With r²SCAN+rVV10//rev-vdW-DF2, we obtain for the dissociation of adsorbed RuCl(CO)2 into adsorbed Ru(CO)2 and Cl on Ru(0001) (remark: this method puts whole depositions too far uphill) a reaction energy at infinite separation of the adsorbed species of -0.62 eV.